Calculated properties

crystal  space group  experimental value  method  result
hexagonal TiGa3  P6_3/mmc  -  r²SCAN  net magnetic moment μ 0.00 μ_B/atom
monoclinic PtClF  P2_1  -  r²SCAN+rVV10  net magnetic moment μ 0.00 μ_B/atom
tetragonal GdAg2Ge2  I4/mmm  -  r²SCAN  mean atomic volume 19.8 Å³/atom
rhombohedral SrZrN2  R-3m  -  HSE  calculated Eg 1.16 eV
Ti2VMnOs4  I4/mmm  -  r²SCAN  largest atomic magnetic moment 3.43 μB; μ0M 0.38 T; magnitude of the spin polarisation of the Fermi-level density of states 37 %; energy change from FM to the most stable non-FM ordering 129 meV per magnetic atom
β-Rh2O3  -  band gap = 1.2 eV (III)  r²SCAN  calculated Eg (direct) 0.95 eV
orthorhombic Li4MoTc2O12  Pnma  -  r²SCAN  QTAIM atomic charge q(O) -0.97 e
orthorhombic RhPtGa  Pnma  -  r²SCAN  mean atomic volume 14.3 Å³/atom
CoI2  I-42d  -  r²SCAN+rVV10  calculated Eg (direct) 1.61 eV
orthorhombic Rb2BeF4  Fddd  -  HSE  calculated Eg 8.45 eV
CsSnCl5  P-1  -  r²SCAN+rVV10  D_calc 3.53 g/cm³; formation energy ΔEcp relative to the most competing phases 0 meV atom⁻¹; E_coh per atom 3.18 eV per atom
TlInS2-II  -  -  r²SCAN+rVV10  D_calc 6.69 g/cm³; formation energy ΔEcp relative to the most competing phases -41 meV atom⁻¹; E_coh per atom 3.50 eV per atom